Simulation summary

With GFN1-xTB (tight binding), we obtain for an atomically thin sheet of TiZr3S4Se4 (remark: doubtful: the cell and its end members may not have kept one structure) an alloy formation energy referenced to the corresponding TiSSe and ZrSSe sheets of -15.96 meV per atom.